Computed values

Formula, System, Theory, Remark, Result
amorphous In-Zn-O with In:Zn = 1:1, "O atom (neighbours Zn at 1.93 Å (which has 4 O), Zn at 1.97 Å (3 O), In at 2.21 Å (5 O), In at 2.49 Å (5 O); 2.77 Å from the defect) at an O vacancy with one H 2.2 Å away (charge -1; as H on metal; the missing O was bonded to 2 In and 1 Zn; the metals nearest to the vacant site are In at 1.6 Å, In at 1.8 Å, Zn at 2.3 Å, In at 3.2 Å and In at 3.3 Å)", LAK on r2SCAN geometries, "such values missed their lab check; a learned potential made the glass; the structure isn't a minimum in HSE06; it may ionize in a larger cell; metals trap two of the electrons, and in HSE06 such forms are almost never as stable as charge +1", ¹⁷O QCC (C_Q) 2.56 MHz; η_Q 0.22
hexagonal La2O3, "copper incorporated on the lanthanum sublattice (CuLa), spin magnetic moments of 1 and 0 μB in charge states -1 and -2, respectively", HISS, it has rearranged away from the named sites; one vibration describes it poorly; the host also self-traps holes; such values missed their lab check, "spectral width of the emission at T = 0 K (h⁺ capture, initial q = -2) 0.39 eV"
Ga_Hf near the a-HfO2/a-InGaZn4O7 interface, "d = 0.4 Å from interface 2 into a-HfO2, local coordination 7 × O", HSE, one site in one model; involves a charge at which the stack's own anions bond to each other; this method missed its lab check, "(+1/-1) charge transition level above the VBM of amorphous InGaZn4O7 1.58 eV; thermodynamic transition level (+1/-1), energy below the conduction band minimum of amorphous InGaZn4O7 0.89 eV; (+1/-1) charge transition level above the VBM of amorphous HfO2 1.59 eV; thermodynamic transition level (+1/-1), energy below the conduction band minimum of amorphous HfO2 3.97 eV"
otherwise clean GaAs(110), "reaction H* + H* → H2(g) (recombinative desorption) at two bonded surface atoms (Al-H and As-H), 1.35 nm² cell", r2SCAN+rVV10, -, QTAIM (Bader) charge of the reacting As atom at the transition state -0.62 e; QTAIM (Bader) charge of the reacting Al atom at the transition state 2.08 e
adsorbed Si2H6 → adsorbed SiH3SiH2 + adsorbed H on Ni/Si-terminated NiSi(111) bearing 0.6 iPr-dad ligands per nm², "1.54 nm² cell, iPr-dad: 1,4-diisopropyl-1,4-diazabutadiene", RPBE//rev-vdW-DF2, not checked against measurements; an adsorbed state may be short-lived, ΔE_r (each adsorbed species calculated separately) -1.40 eV
amorphous Ga-Zn-O with Ga:Zn = 2:1, "O atom (bonded to 2 Ga and 1 Zn; 1.60 Å from the defect) at an O vacancy (charge 0; the missing O was bonded to 3 Ga; nearest metals Ga at 1.4 Å, Ga at 2.2 Å, Ga at 2.8 Å, Zn at 3.3 Å and Ga at 3.3 Å)", LAK on r2SCAN geometries, such values missed their lab check; a learned potential made the glass, ¹⁷O QCC (C_Q) 4.81 MHz
carbon-bridged OSG (SiCOH) with bridging CH2:O = 1:3 (model Si32C16O48H32), "reaction Si-C + H2S → Si-SH + H-C of one molecule with one Si-C bond, at one 1.9 Å bond picked for a low product, with the attacked Si bonded to 1 O and 3 C, and the leaving C to 2 H and 2 Si at angles of 108°, 109° and 117° to the bond, at the transition state", r2SCAN+rVV10, the glass is a bond-switching model, imaginary-mode wavenumber with the rest of the host held rigid 862 1/cm; distance of the departing carbon atom from the attacked silicon atom 2.31 angstrom; distance between the attacked Si and the S of the molecule 2.39 angstrom; distance between the attacking molecule's sulfur and the transferring hydrogen 1.45 angstrom; distance between the leaving-group carbon and the transferring hydrogen 1.64 angstrom
HCOOH* → HCO* + OH* step on acac-precovered Rh(211) (1.7 acac nm⁻²), "1.78 nm² cell, acac: acetylacetonate", r2SCAN+rVV10//rev-vdW-DF2, not checked against measurements; the slab's lower magnetic state isn't used, ΔE_r (each adsorbed species calculated separately) -0.70 eV
low quartz (SiO2), "sodium-nitrogen pair (Na_i–N_O), charge -1, spin 1/2, about C1 symmetry, nucleus: Na with 3 O at 2.25 to 2.27 Å and 1 N at 2.28 Å, part of the defect, 2.8 Å from the atom with the most spin", r2SCAN on HSE06 geometries, this charge is never the stable one, ²³Na quadrupolar coupling constant C_Q -4.58 MHz; Voronoi atomic spin population ρ 0.122 electrons
reaction AlH2(dmap)* → AlH(dmap)* + H* on Al-terminated NiAl(100), dmap: 1-dimethylamino-2-propoxide, harmonic transition-state theory on r2SCAN+rVV10//rev-vdW-DF2, the same calculation in rev-vdW-DF2 missed its lab check on barriers, log10 of the forward rate constant in s⁻¹ at 200 °C 7.2; log10 of the forward rate constant in s⁻¹ at 300 °C 8.3; log10 of the forward rate constant in s⁻¹ at 400 °C 9.1; log10 of the reverse reaction rate per site in s⁻¹ at unit coverages and 300 °C 9.5; log₁₀ of the surface reaction probability per collision from the gas phase at 300 °C 0.0
surface reaction HCOOH* → CHOH* + O* over Ru(10-15) at a Me-amd coverage of 2.4 per nm², "1.69 nm² cell, Me-amd: N,N'-dimethylacetamidinate", r2SCAN+rVV10//rev-vdW-DF2, not checked against measurements, ΔE_r (each adsorbed species calculated separately) -1.01 eV
amorphous Ga-Zn oxide (Ga:Zn = 1:1), "O atom (neighbours Ga at 1.81 Å (which has 4 O), Ga at 1.82 Å (4 O), Zn at 2.03 Å (5 O)), defect-free, quenched sample 5", r2SCAN ΔSCF, not checked against measurements; a learned potential made the glass, ΔBE(O 1s) relative to the O mean in the defect-free film 0.00 eV
[La(C2H3O2)2(H2O)5]⁺(aq), "distorted capped square antiprismatic, singlet, ligand bound by 4 carboxyl O; ligand, in any protonation state: acetate", B3LYP-D4/C-PCM with no outer waters, -, O–H bond length of the H with the most positive partial charge 0.970 angstrom; vibrational zero-point energy 567.8 kJ/mol; number of atoms coordinated to La 9
hydroxylated m-ZrO2(-111) with 4.5 bridging OH/nm², "band of the Zr-O stretch of O bonded to Hf and Zr (mixed with the antisymmetric Zr-O stretch of O bonded to Hf and three Zr; one mode per cell) at the reacting site before the step O-HfCl3* + H2O → O-HfCl2(OH)* + HCl (earlier: HfCl4 binds at O-H and loses Cl as HCl), 1.3 nm² surface cell", r2SCAN+rVV10, "such values missed their lab check in r2SCAN+rVV10; less sure, as it couples to atoms that were held", ω_harm 591 1/cm; harmonic frequency with H replaced by D 591 1/cm
bare TiO2-terminated tetragonal SrTiO3(001) after adsorption of 5.0 HBr per nm², "removal of one surface atom as TiBr4(g), 1.21 nm² supercell", RPBE//r2SCAN+rVV10, "not checked against measurements; a rebuilt layer, which a real surface needn't reach; an upper bound", "E_removal (easiest site found, any ligands from the surface) 2.16 eV"
reaction NiCp2* → Ni(cyclo[CCHCHCHCH])(Cp)* + H* on Ni(111), -, harmonic transition-state theory on RPBE//rev-vdW-DF2, "an adsorbate's ring lies on the surface, and has nearly left its metal", log10 of the reverse reaction rate per site in s⁻¹ at unit coverages and 300 °C -5.0
"Ge(100)-(2×1), with one H on each dimer atom", "etch step (*Ge)2(*GeH)Ge(OH) + H2O(g) → (*Ge)2Ge(OH)2 + *GeH2 (H2O breaking the Ge-Ge dimer bond), 1.28 nm² cell", HSE06-D3(BJ)//r2SCAN+rVV10, not checked against measurements, E_ads = E(surface + reactant) − E(surface) − E(reactant) -0.46 eV; reaction energy from separated reactants to product -0.15 eV
amorphous HfO2 on monolayer WS2, Hf atom (bonded to 6 O at 1.95 to 2.68 Å; 2.5 Å from the defect's centre; 2.5 Å into the amorphous HfO2 from the interface) at an O vacancy (charge +2; 1.1 Å into the amorphous HfO2 from the interface) in a stack, r2SCAN ΔSCF on HSE06+D3(BJ) geometries, atoms' shifts narrowly missed their lab check; one small model of the interface; atoms move off their sites; the defect has rebonded away from its first site; the frozen core made Hf's shifts 21% too large in test molecules, Hf 4f binding energy shift relative to the average inside the defect-free amorphous HfO2 0.04 eV
MoCl5* → MoCl4* + Cl* on Mo(321) precovered with 10.8 NH/nm², supercell area of 1.11 nm², harmonic transition-state theory on rev-vdW-DF2, "this method missed its lab check on clean surfaces' barriers; the layer rearranges into a higher form than its reference, and a lower one may exist; the saddle has no imaginary mode on a rigid slab; may be too fast, as any rise to the separated fragments isn't counted", log10 of the forward rate constant in s⁻¹ at 200 °C 10.5; log10 of the forward rate constant in s⁻¹ at 300 °C 10.9; log10 of the forward rate constant in s⁻¹ at 400 °C 11.1
gas-phase ion-pair formation e⁻ + SiCl2(SMe) → SiCl2⁻ + SMe⁺ (rearranged) + e⁻, -, r2SCAN-D4//ωB97X-D3(BJ), not checked against measurements, thermochemical threshold at 0 K 8.78 eV
aqueous-phase scission of the silicon–oxygen bond in Si(OH)3-OSiH3 (a molecular model for SiO2) by H3PO4, "4 extra explicit H2O, [etchant] = 1 M, associative pathway", PBE0-D3(BJ)/SMD//B3LYP-D4, "this method missed its lab check; in ωB97M-V/SMD it lies below a neighboring minimum, so is no barrier from that side", G(TS1) − G(separated reactants) for Si–O bond formation with H transfer at 25 °C 54.0 kJ/mol
SiO2 on (111)-oriented Si, O atom (bonded to 2 Si at 1.62 to 1.63 Å with an angle of 168°; 2.2 Å from the defect's centre; 3.1 Å into the amorphous SiO2 from the interface) at an O vacancy (charge 0; 1.0 Å into the amorphous SiO2 from the interface) in a stack, HSE06 ΔSCF, atoms' shifts narrowly missed their lab check; one small model of the interface, O 1s binding energy shift relative to the average inside the defect-free amorphous SiO2 -0.34 eV
a-HfO2/a-Al2O3 interface with a nearby oxygen vacancy, "d = 4.1 Å from interface 1 into a-Al2O3, local coordination 3 × Al", HSE, one site in one model; a metastable level; not converged with the cell's size; this method missed its lab check; includes rebonding, "optical (vertical) transition level ε_opt(+1→0) with respect to the valence band maximum of amorphous HfO2 5.56 eV; E_relax after vertical transition (+1 → 0) 1.86 eV; optical (vertical) transition level ε_opt(0→+1) with respect to the valence band maximum of amorphous HfO2 1.69 eV; E_relax after vertical transition (0 → +1) 2.01 eV; 1D configuration coordinate offset ΔQ, charge states +1/0 10.0 amu^½ Å"
post-reaction complex of the gas-phase protolysis InFI2 + HI → InI3 + HF, in the singlet electronic state, PBE0-D3(BJ)//ωB97X-D3(BJ), not checked against measurements, H − H(separated reactants) at 298 K -115.8 kJ/mol